Cd₃Hg₃Se₅Te (space group P3m1), -1.5% biaxial strain in (10-10), no Poisson relaxation by r2SCAN -> E_strain 4.646 meV per atom, mean biaxial stress (tension positive) -1.710 GPa
Al3NPAs (space group P3m1), +1% biaxial strain in the (11-20) plane by PET-OMAD-S (machine-learned potential) -> E_strain 1.712 meV per atom, mean biaxial stress (tension positive) 1.518 GPa
cerium iron germanide (CeFeGe₃) (space group I4mm), +1% uniaxial deformation along [001] by LDA -> E_strain 0.522 meV per atom, σ_uniaxial (tensile > 0) 1.449 GPa
Ag₄Zn₂Si₂Se₃S₅ (space group P1), +3% uniaxial deformation along [100] by r2SCAN -> E_strain 5.049 meV per atom, σ_uniaxial (tensile > 0) 2.473 GPa
CsCl-type RhIn, under biaxial strain of -2% in the (001) plane by r²SCAN+rVV10 (remark: doubtful) -> E_strain -2.107 meV per atom
Na₂ZnSiS₂Se₂ (space group Fmm2), under biaxial strain of +1.2% in the (010) plane by WC -> E_strain 1.899 meV per atom, mean biaxial stress (tension positive) 1.073 GPa
chalcopyrite-type ZnSiP₂, uniaxial [100] strain of +1.6%, laterally clamped by PBEsol -> E_strain 2.013 meV per atom, σ_uniaxial (tensile > 0) 2.263 GPa
rubidium strontium cadmium sulfide (Rb₂SrCd₂S₄) (space group C2/m), under biaxial strain of -2% in the (001) plane by r²SCAN+D3(BJ) -> E_strain 5.093 meV per atom, mean biaxial stress (tension positive) -1.489 GPa
rocksalt ZrC, under biaxial strain of -1.5% in the (110) plane by PET-OMAD-S (machine-learned potential) -> E_strain 8.168 meV per atom, mean biaxial stress (tension positive) -7.000 GPa
SnPb4SeTe4 (space group C2/m), +2% uniaxial strain along [001] by PBEsol -> E_strain 1.667 meV per atom, σ_uniaxial (tensile > 0) 0.851 GPa
Na3Ag2AuF6 (space group C2/m), +1.6% biaxial strain in the (001) plane, other dimensions held by PBEsol -> E_strain 1.470 meV per atom, mean biaxial stress (tension positive) 0.942 GPa
rutile SnO2 (space group P42/mnm), +4.5% shear strain between [001] and [110] by rigid-ion Morse (force field) -> E_strain 9.492 meV per atom, σ_shear 5.646 GPa
lithium nitride (Li₃N) (space group Pm-3m), +2% uniaxial deformation along [001] by BEEF-vdW -> E_strain 1.714 meV per atom, σ_uniaxial (tensile > 0) 2.154 GPa
ordered W₀.₂₅Mo₀.₇₅Se₂ (space group P-6m2), +1.5% uniaxial deformation along [11-20] by r²SCAN+rVV10 -> E_strain 2.457 meV per atom, σ_uniaxial (tensile > 0) 2.500 GPa
Ba3In2O6 (space group I4/mmm), +1.5% shear strain between [110] and [001] by PBEsol -> E_strain 0.463 meV per atom, σ_shear 0.580 GPa
zincite (ZnO), under biaxial strain of -1.5% in the (10-10) plane by r2SCAN -> E_strain 3.093 meV per atom, mean biaxial stress (tension positive) -2.771 GPa
lead cadmium tin selenide (PbCdSn₂Se₄) (space group P2/m), under biaxial strain of +0.8% in the (001) plane by PET-OMAD-S (machine-learned potential) -> E_strain 0.560 meV per atom, mean biaxial stress (tension positive) 0.440 GPa
CsKLi₂ZrSe₄ (space group P2), -3% uniaxial deformation along [100] by PBEsol -> E_strain 2.649 meV per atom, σ_uniaxial (tensile > 0) -0.968 GPa
Ba₂Au₄ZnGaIn₂ (space group C222), under biaxial strain of +2% in the (001) plane by HSE06 -> E_strain 1.935 meV per atom, mean biaxial stress (tension positive) 0.751 GPa
TlHF₂ (space group R-3m), +0.5% uniaxial deformation along [0001] by r2SCAN -> E_strain 0.026 meV per atom, σ_uniaxial (tensile > 0) 0.072 GPa
intermetallic Rh₂Ni₂Mg₃In (space group Fmmm), under biaxial strain of -3% in the (100) plane by PET-MAD-S 1.6 (machine-learned potential) -> E_strain 13.23 meV per atom, mean biaxial stress (tension positive) -4.524 GPa
ordered PtSe₀.₅S₀.₅ (space group Fmmm), -1.5% uniaxial deformation along [100] by PET-OMAD-S (machine-learned potential) -> E_strain 1.528 meV per atom, σ_uniaxial (tensile > 0) -1.640 GPa
silver tin antimonide (Ag₄SnSb) (space group P4/mmm), under biaxial strain of +1.5% in the (110) plane by PET-MAD-S 1.6 (machine-learned potential) -> E_strain 2.484 meV per atom, mean biaxial stress (tension positive) 1.274 GPa
ordered Sn₀.₁Ge₀.₃Si₀.₆ (space group Imm2), under biaxial strain of +1.5% in the (100) plane by PET-MAD-S 1.6 (machine-learned potential) -> E_strain 5.001 meV per atom, mean biaxial stress (tension positive) 2.331 GPa
Mg₄Cd₂TeSe₅ (space group P1), -2% uniaxial deformation along [001] by PBEsol -> E_strain 1.417 meV per atom, σ_uniaxial (tensile > 0) -0.793 GPa
barium zirconium titanium oxide (Ba₂ZrTiO₆) (space group Fm-3m), -0.75% uniaxial deformation along [111] by PBEsol -> E_strain 0.608 meV per atom, σ_uniaxial (tensile > 0) -1.927 GPa
CuAu-ordered CuAlSe₂, +0.8% uniaxial deformation along [110] by r²SCAN+D3(BJ) -> E_strain 0.157 meV per atom, σ_uniaxial (tensile > 0) 0.297 GPa
KTlSeS (space group Ima2), +1.5% uniaxial deformation along [010] by r2SCAN -> E_strain 0.671 meV per atom, σ_uniaxial (tensile > 0) 0.503 GPa
beta-WSi₂, under biaxial strain of +2% in the (10-10) plane by r2SCAN -> E_strain 17.45 meV per atom, mean biaxial stress (tension positive) 10.12 GPa
ordered Hg₀.₂₅Cd₀.₇₅O (space group Pmmm), uniaxial [010] strain of +3%, laterally clamped by PET-OMat-S (machine-learned potential) -> E_strain 5.820 meV per atom, σ_uniaxial (tensile > 0) 4.145 GPa
intermetallic LiZrPtGa (space group F-43m), under biaxial strain of +4.5% in the (001) plane by PBEsol -> E_strain 32.17 meV per atom, mean biaxial stress (tension positive) 7.381 GPa
InSiTe₃ (space group P-31m), -2.4% uniaxial deformation along [1-100] by vdW-DF2 -> E_strain 3.311 meV per atom, σ_uniaxial (tensile > 0) -1.268 GPa